DFT results

formula  system  method  remark  out-of-plane IR intensity per cell [km/mol]
low-cristobalite SiO2(101) (single-silanol coverage: 4.9 nm⁻²)  band of the O-H stretch of weakly hydrogen-bonded OH bonded to Si and Y (one mode per cell) at the reacting site after the step Y-O-H* + HfCl4 → Y-O-HfCl3* + HCl (earlier: YCp3 binds at O-H and loses Cp as CpH, then H2O replaces the grafted group's Cp with OH, releasing CpH (twice)), supercell cross-section 1.6 nm²  PBEsol  not checked against measurements; another conformer than in r2SCAN+rVV10; one OH had gained or lost an atom beforehand, which the equation doesn't show; the product may have lower forms  370